Relaxed structures from a DFT study of interstitial Zr at the Lomer edge dislocation in Si (Fd-3m)

They can include metastable forms and reference structures, such as a clean host or a free molecule. Learned potentials proposed many of the starting structures, and made any amorphous part.

The defect in the dipole's cell (Si560Zr, charge +2), relaxed in r2SCAN:
561
Lattice="19.118 -19.3038 -1.9265 19.1181 19.3038 1.9234 0 0 15.3992" pbc="T T T"
Si 19.218 -17.234 0.009
Si 21.235 -15.855 -0.002
Si 17.464 -15.764 0.029
Si 15.891 -11.669 0
Si 19.646 -11.702 0.013
Si 23.47 -11.728 0.001
Si 12.124 -11.548 0.001
Si 25.448 -10.373 0
Si 10.19 -10.287 -0.001
Si 14.047 -10.285 -0.001
Si 17.782 -10.308 0
Si 21.566 -10.321 0.004
Si 8.267 -6.47 -0.001
Si 12.108 -6.467 -0.002
Si 15.817 -6.303 -0.001
Si 19.518 -6.189 -0.001
Si 23.379 -6.166 0
Si 27.305 -6.074 0.008
Si 31.242 -6.057 0
Si 10.187 -5.235 -0.001
Si 6.485 -5.02 0
Si 13.89 -5.018 -0.001
Si 17.568 -4.809 -0.002
Si 21.381 -4.803 -0.001
Si 33.303 -4.751 0.017
Si 25.266 -4.744 0.003
Si 29.257 -4.627 0.03
Si 9.003 -1.244 -0.001
Si 11.383 -1.243 -0.001
Si 5.422 -0.764 0.002
Si 14.971 -0.761 -0.002
Si 31.68 -0.77 0.031
Si 1.568 -0.699 0.008
Si 18.839 -0.707 -0.001
Si 22.707 -0.668 0
Si 26.641 -0.55 0.009
Si 35.948 -0.627 0.02
Si 18.855 -18.586 1.926
Si 21.402 -14.486 1.926
Si 19.559 -13.07 1.935
Si 23.402 -13.132 1.923
Si 15.824 -12.982 1.924
Si 10.188 -9.006 1.923
Si 14.044 -9.001 1.923
Si 17.775 -8.973 1.924
Si 21.552 -8.936 1.926
Si 25.434 -8.945 1.928
Si 29.301 -8.938 1.925
Si 8.256 -7.743 1.924
Si 12.119 -7.741 1.923
Si 15.887 -7.613 1.924
Si 19.621 -7.553 1.924
Si 23.468 -7.56 1.926
Si 27.357 -7.507 1.935
Si 10.188 -3.99 1.924
Si 6.579 -3.721 1.925
Si 13.799 -3.718 1.924
Si 17.379 -3.454 1.923
Si 21.201 -3.434 1.924
Si 33.438 -3.356 1.938
Si 25.14 -3.347 1.926
Si 8.5 -2.475 1.924
Si 11.877 -2.475 1.925
Si 4.985 -2.095 1.926
Si 15.394 -2.093 1.923
Si 19.188 -2.048 1.924
Si 23.041 -2.019 1.925
Si 35.536 -2.006 1.926
Si 27.031 -1.903 1.932
Si 7.946 1.897 1.925
Si 12.448 1.896 1.924
Si 3.953 2.03 1.929
Si 16.448 2.023 1.924
Si 20.305 2.056 1.924
Si 24.101 2.1 1.925
Si 31.019 2.433 1.919
Si 27.618 2.485 1.927
Si 10.198 3.111 1.924
Si 6.055 3.349 1.925
Si 14.343 3.343 1.924
Si 18.288 3.439 1.924
Si 22.114 3.463 1.924
Si 25.694 3.728 1.925
Si 32.903 3.744 1.924
Si 29.335 3.968 1.914
Si 8.256 7.48 1.925
Si 12.129 7.479 1.924
Si 16.035 7.569 1.924
Si 19.877 7.565 1.923
Si 23.61 7.627 1.923
Si 27.388 7.736 1.917
Si 10.191 8.919 1.926
Si 14.054 8.93 1.925
Si 17.952 8.957 1.923
Si 21.719 8.989 1.923
Si 25.461 9.002 1.92
Si 23.679 12.992 1.924
Si 16.093 13.137 1.92
Si 19.971 13.116 1.922
Si 18.094 14.499 1.94
Si 21.926 14.489 1.926
Si 17.611 -14.434 1.953
Si 29.243 -3.169 1.956
Si 31.478 -2.007 1.989
Si 34.594 2.23 2.044
Si 19.205 -17.239 3.848
Si 21.223 -15.86 3.847
Si 17.402 -15.827 3.847
Si 15.888 -11.668 3.848
Si 19.645 -11.702 3.848
Si 23.466 -11.733 3.848
Si 12.118 -11.543 3.848
Si 25.444 -10.379 3.849
Si 10.185 -10.284 3.849
Si 14.044 -10.283 3.848
Si 17.78 -10.308 3.848
Si 21.565 -10.322 3.848
Si 8.268 -6.471 3.849
Si 12.108 -6.468 3.848
Si 15.818 -6.302 3.849
Si 19.52 -6.187 3.848
Si 23.386 -6.161 3.849
Si 10.188 -5.235 3.849
Si 6.486 -5.021 3.85
Si 13.89 -5.018 3.849
Si 17.57 -4.808 3.848
Si 21.384 -4.802 3.848
Si 9 -1.244 3.849
Si 11.381 -1.242 3.849
Si 14.971 -0.761 3.848
Si 18.841 -0.706 3.848
Si 22.711 -0.666 3.849
Si 31.935 -0.558 3.844
Si 7.547 0.547 3.849
Si 12.838 0.547 3.849
Si 3.609 0.673 3.85
Si 16.779 0.671 3.848
Si 20.65 0.714 3.848
Si 24.518 0.767 3.85
Si 28.108 1.242 3.847
Si 10.195 4.57 3.849
Si 14.218 4.739 3.849
Si 18.11 4.809 3.848
Si 21.925 4.819 3.848
Si 25.603 5.028 3.849
Si 29.321 5.224 3.84
Si 8.235 6.033 3.85
Si 12.156 6.032 3.849
Si 16.108 6.168 3.849
Si 19.973 6.198 3.848
Si 23.674 6.316 3.849
Si 27.398 6.462 3.843
Si 21.718 10.326 3.846
Si 25.459 10.286 3.847
Si 14.051 10.365 3.849
Si 17.95 10.35 3.846
Si 16.028 11.734 3.85
Si 19.87 11.748 3.849
Si 23.614 11.677 3.848
Si 18.275 15.889 3.849
Si 27.322 -6.061 3.858
Si 31.26 -6.05 3.852
Si 33.328 -4.759 3.857
Si 25.276 -4.741 3.851
Si 29.278 -4.615 3.869
Si 5.413 -0.763 3.85
Si 1.545 -0.704 3.852
Si 35.905 -0.655 3.851
Si 26.65 -0.546 3.852
Si 34.091 0.763 3.857
Si 30.489 1.234 3.853
Si 6.174 4.743 3.85
Si 33.008 5.04 3.853
Si 31.224 6.484 3.851
Si 12.119 11.806 3.856
Si 22.116 15.847 3.85
Si 20.307 17.258 3.85
Si 17.611 -14.434 5.743
Si 18.855 -18.586 5.77
Si 21.401 -14.487 5.769
Si 19.559 -13.071 5.76
Si 23.401 -13.134 5.771
Si 15.824 -12.982 5.772
Si 10.188 -9.007 5.775
Si 14.044 -9.001 5.773
Si 17.776 -8.973 5.772
Si 21.553 -8.935 5.77
Si 25.434 -8.947 5.772
Si 29.304 -8.938 5.772
Si 8.256 -7.744 5.775
Si 12.119 -7.741 5.774
Si 15.887 -7.613 5.773
Si 19.621 -7.554 5.772
Si 23.469 -7.561 5.771
Si 27.357 -7.511 5.772
Si 10.189 -3.99 5.774
Si 6.58 -3.721 5.774
Si 13.799 -3.717 5.774
Si 17.38 -3.454 5.773
Si 21.205 -3.433 5.772
Si 25.149 -3.342 5.772
Si 33.455 -3.35 5.772
Si 29.288 -3.127 5.772
Si 8.501 -2.475 5.774
Si 11.877 -2.475 5.774
Si 4.985 -2.096 5.774
Si 15.395 -2.093 5.773
Si 19.19 -2.048 5.773
Si 23.045 -2.018 5.773
Si 35.559 -2.023 5.771
Si 27.044 -1.899 5.772
Si 31.555 -1.913 5.772
Si 7.942 1.896 5.774
Si 12.447 1.896 5.774
Si 3.943 2.026 5.774
Si 16.446 2.023 5.773
Si 20.302 2.057 5.773
Si 24.097 2.101 5.773
Si 34.522 2.115 5.772
Si 27.617 2.48 5.772
Si 31.002 2.469 5.772
Si 10.195 3.11 5.774
Si 6.049 3.345 5.774
Si 14.341 3.343 5.774
Si 18.286 3.44 5.773
Si 22.111 3.464 5.774
Si 25.694 3.724 5.773
Si 32.915 3.728 5.772
Si 29.314 3.986 5.772
Si 8.255 7.479 5.774
Si 12.129 7.478 5.773
Si 16.036 7.569 5.773
Si 19.876 7.566 5.772
Si 23.607 7.63 5.772
Si 27.386 7.735 5.773
Si 10.191 8.917 5.775
Si 14.055 8.93 5.774
Si 17.951 8.959 5.772
Si 21.716 8.992 5.773
Si 25.46 9.002 5.773
Si 23.68 12.991 5.772
Si 16.107 13.131 5.777
Si 19.969 13.119 5.771
Si 18.099 14.506 5.772
Si 21.927 14.488 5.773
Si 19.218 -17.234 7.687
Si 21.235 -15.855 7.697
Si 17.464 -15.765 7.666
Si 15.891 -11.669 7.697
Si 19.646 -11.703 7.682
Si 23.468 -11.731 7.693
Si 12.124 -11.548 7.697
Si 25.445 -10.378 7.694
Si 10.19 -10.288 7.699
Si 14.046 -10.284 7.698
Si 17.782 -10.308 7.697
Si 21.565 -10.323 7.69
Si 8.268 -6.47 7.699
Si 12.109 -6.468 7.699
Si 15.818 -6.303 7.698
Si 19.52 -6.188 7.697
Si 23.385 -6.163 7.695
Si 27.321 -6.062 7.686
Si 31.26 -6.05 7.693
Si 10.188 -5.235 7.699
Si 6.486 -5.021 7.699
Si 13.89 -5.018 7.698
Si 17.57 -4.809 7.697
Si 21.385 -4.802 7.696
Si 33.328 -4.759 7.688
Si 25.275 -4.743 7.693
Si 29.278 -4.615 7.676
Si 9 -1.243 7.698
Si 11.381 -1.242 7.699
Si 5.413 -0.763 7.698
Si 14.971 -0.761 7.698
Si 1.545 -0.704 7.697
Si 18.841 -0.706 7.698
Si 22.711 -0.666 7.696
Si 35.905 -0.655 7.691
Si 31.935 -0.557 7.7
Si 26.65 -0.546 7.693
Si 7.547 0.547 7.698
Si 12.838 0.547 7.698
Si 3.609 0.673 7.699
Si 16.779 0.671 7.698
Si 20.65 0.714 7.697
Si 24.518 0.767 7.696
Si 34.091 0.763 7.687
Si 28.108 1.243 7.696
Si 30.489 1.235 7.692
Si 10.195 4.57 7.698
Si 6.174 4.743 7.697
Si 14.218 4.74 7.699
Si 18.109 4.81 7.698
Si 21.924 4.821 7.698
Si 25.602 5.029 7.696
Si 33.007 5.04 7.69
Si 29.321 5.224 7.704
Si 8.235 6.032 7.698
Si 12.156 6.032 7.698
Si 16.108 6.168 7.699
Si 19.971 6.2 7.698
Si 23.673 6.317 7.697
Si 27.398 6.461 7.702
Si 31.224 6.485 7.693
Si 17.955 10.347 7.699
Si 21.717 10.329 7.698
Si 25.458 10.288 7.699
Si 14.054 10.363 7.699
Si 16.035 11.726 7.699
Si 23.613 11.679 7.698
Si 12.123 11.805 7.699
Si 19.869 11.752 7.698
Si 22.118 15.845 7.698
Si 18.288 15.875 7.698
Si 20.309 17.253 7.697
Si 34.593 2.23 9.501
Si 18.896 -18.563 9.63
Si 21.414 -14.479 9.617
Si 17.638 -14.406 9.589
Si 19.58 -13.05 9.608
Si 23.41 -13.127 9.62
Si 15.831 -12.979 9.625
Si 10.189 -9.008 9.624
Si 14.045 -9.002 9.623
Si 17.778 -8.974 9.621
Si 21.549 -8.942 9.619
Si 25.433 -8.947 9.617
Si 29.301 -8.939 9.619
Si 8.257 -7.744 9.624
Si 12.12 -7.742 9.623
Si 15.888 -7.614 9.622
Si 19.622 -7.554 9.621
Si 23.465 -7.564 9.618
Si 27.356 -7.508 9.61
Si 10.188 -3.99 9.623
Si 6.579 -3.72 9.623
Si 13.799 -3.718 9.623
Si 17.379 -3.454 9.622
Si 21.201 -3.434 9.621
Si 33.438 -3.356 9.607
Si 25.139 -3.347 9.618
Si 29.242 -3.169 9.59
Si 8.5 -2.474 9.623
Si 11.877 -2.475 9.623
Si 4.985 -2.094 9.623
Si 15.394 -2.093 9.622
Si 19.188 -2.049 9.622
Si 23.04 -2.019 9.62
Si 31.479 -2.006 9.556
Si 35.536 -2.005 9.617
Si 27.03 -1.903 9.612
Si 7.946 1.897 9.622
Si 12.448 1.896 9.623
Si 3.953 2.03 9.62
Si 16.448 2.023 9.623
Si 20.304 2.057 9.622
Si 24.1 2.101 9.62
Si 31.019 2.434 9.626
Si 27.617 2.485 9.616
Si 10.198 3.11 9.623
Si 6.055 3.348 9.622
Si 14.343 3.343 9.623
Si 18.288 3.44 9.623
Si 22.113 3.464 9.622
Si 25.693 3.729 9.62
Si 32.902 3.745 9.619
Si 29.335 3.969 9.631
Si 8.256 7.478 9.622
Si 12.13 7.478 9.624
Si 16.037 7.569 9.624
Si 19.877 7.566 9.625
Si 23.608 7.629 9.622
Si 27.387 7.736 9.628
Si 10.192 8.917 9.622
Si 14.055 8.93 9.624
Si 17.952 8.959 9.625
Si 21.717 8.992 9.623
Si 25.461 9.003 9.625
Si 23.679 12.993 9.622
Si 16.107 13.131 9.621
Si 19.968 13.119 9.626
Si 18.099 14.506 9.625
Si 21.925 14.489 9.623
Si 19.275 -17.222 11.547
Si 21.271 -15.841 11.547
Si 17.584 -15.691 11.546
Si 15.895 -11.666 11.548
Si 19.644 -11.706 11.547
Si 23.47 -11.729 11.546
Si 12.125 -11.547 11.548
Si 25.448 -10.373 11.545
Si 10.19 -10.287 11.549
Si 14.048 -10.284 11.548
Si 17.785 -10.305 11.548
Si 21.564 -10.324 11.546
Si 8.268 -6.47 11.549
Si 12.108 -6.468 11.548
Si 15.818 -6.304 11.548
Si 19.518 -6.19 11.547
Si 23.378 -6.168 11.544
Si 27.304 -6.075 11.536
Si 31.241 -6.057 11.544
Si 10.187 -5.235 11.548
Si 6.485 -5.02 11.548
Si 13.89 -5.018 11.548
Si 17.568 -4.809 11.547
Si 21.381 -4.803 11.546
Si 33.302 -4.751 11.528
Si 25.265 -4.745 11.541
Si 29.256 -4.628 11.515
Si 9.002 -1.244 11.548
Si 11.383 -1.242 11.549
Si 5.421 -0.763 11.547
Si 14.971 -0.761 11.547
Si 31.681 -0.768 11.514
Si 1.568 -0.699 11.54
Si 18.839 -0.706 11.547
Si 22.706 -0.667 11.545
Si 35.947 -0.627 11.523
Si 26.64 -0.55 11.536
Si 7.553 0.549 11.548
Si 12.839 0.547 11.548
Si 3.626 0.683 11.547
Si 16.779 0.671 11.547
Si 20.649 0.714 11.546
Si 24.514 0.765 11.544
Si 34.345 1.075 11.492
Si 28.083 1.25 11.545
Si 30.466 1.185 11.539
Si 10.198 4.57 11.548
Si 6.18 4.744 11.547
Si 14.22 4.74 11.549
Si 18.112 4.809 11.548
Si 21.929 4.818 11.548
Si 25.606 5.028 11.545
Si 33.016 5.037 11.549
Si 8.239 6.034 11.547
Si 12.158 6.033 11.548
Si 16.11 6.168 11.549
Si 19.975 6.198 11.549
Si 23.677 6.317 11.547
Si 31.232 6.483 11.547
Si 21.718 10.327 11.549
Si 25.456 10.291 11.548
Si 14.051 10.365 11.548
Si 16.028 11.735 11.548
Si 19.87 11.748 11.548
Si 23.611 11.68 11.547
Si 12.119 11.806 11.542
Si 22.115 15.847 11.546
Si 18.275 15.889 11.548
Si 20.306 17.259 11.545
Si 29.332 5.216 11.556
Si 27.405 6.456 11.553
Si 17.95 10.351 11.551
Si 18.895 -18.563 13.465
Si 21.414 -14.478 13.478
Si 17.638 -14.407 13.504
Si 19.579 -13.05 13.486
Si 23.411 -13.126 13.474
Si 15.831 -12.979 13.471
Si 10.189 -9.008 13.473
Si 14.045 -9.002 13.473
Si 17.778 -8.973 13.474
Si 21.549 -8.941 13.474
Si 25.434 -8.944 13.472
Si 29.299 -8.94 13.472
Si 8.257 -7.744 13.474
Si 12.12 -7.742 13.473
Si 15.888 -7.614 13.473
Si 19.622 -7.553 13.473
Si 23.465 -7.563 13.472
Si 27.358 -7.503 13.472
Si 10.188 -3.99 13.473
Si 6.581 -3.721 13.474
Si 13.799 -3.719 13.473
Si 17.377 -3.455 13.472
Si 21.194 -3.437 13.472
Si 25.114 -3.359 13.471
Si 33.362 -3.377 13.473
Si 29.111 -3.239 13.471
Si 8.501 -2.474 13.473
Si 11.877 -2.476 13.473
Si 4.991 -2.091 13.474
Si 15.393 -2.093 13.472
Si 31.282 -2.076 13.473
Si 35.623 -2.051 13.471
Si 19.185 -2.048 13.472
Si 23.029 -2.018 13.472
Si 26.981 -1.894 13.472
Zr 33.565 -0.377 13.474
Si 7.955 1.897 13.474
Si 12.451 1.896 13.473
Si 3.974 2.03 13.474
Si 16.451 2.023 13.473
Si 20.311 2.056 13.472
Si 24.114 2.098 13.472
Si 34.746 2.342 13.473
Si 31.053 2.38 13.472
Si 27.631 2.486 13.472
Si 10.203 3.111 13.473
Si 14.346 3.343 13.473
Si 6.068 3.35 13.473
Si 18.293 3.439 13.473
Si 22.124 3.463 13.473
Si 25.704 3.733 13.472
Si 32.931 3.727 13.472
Si 29.372 3.948 13.472
Si 8.256 7.479 13.473
Si 12.129 7.479 13.473
Si 16.036 7.569 13.474
Si 19.878 7.565 13.473
Si 23.61 7.628 13.472
Si 27.385 7.739 13.472
Si 10.191 8.919 13.472
Si 14.054 8.93 13.473
Si 17.952 8.957 13.474
Si 21.718 8.99 13.473
Si 25.459 9.006 13.473
Si 23.678 12.993 13.472
Si 16.092 13.137 13.478
Si 19.971 13.116 13.475
Si 18.093 14.5 13.458
Si 21.925 14.49 13.47
Si 7.554 0.549 15.399
Si 12.839 0.547 15.398
Si 3.627 0.683 15.401
Si 16.779 0.671 15.398
Si 20.649 0.714 15.398
Si 24.515 0.765 15.401
Si 28.083 1.249 15.397
Si 30.466 1.184 15.404
Si 10.198 4.571 15.399
Si 6.18 4.745 15.4
Si 14.219 4.74 15.398
Si 18.112 4.808 15.398
Si 21.929 4.818 15.398
Si 25.607 5.027 15.399
Si 33.016 5.037 15.394
Si 29.333 5.215 15.388
Si 8.239 6.035 15.399
Si 12.158 6.033 15.398
Si 16.11 6.167 15.398
Si 19.975 6.197 15.398
Si 23.678 6.316 15.397
Si 27.406 6.455 15.391
Si 31.232 6.484 15.397
Si 17.95 10.349 15.398
Si 21.718 10.325 15.398
Si 25.456 10.291 15.397
Si 14.048 10.364 15.398
Si 16.026 11.731 15.399
Si 19.869 11.747 15.398
Si 23.611 11.681 15.397
Si 12.115 11.806 15.399
Si 18.353 15.843 15.399
Si 22.127 15.84 15.398
Si 20.338 17.277 15.398
Si 34.348 1.077 15.453
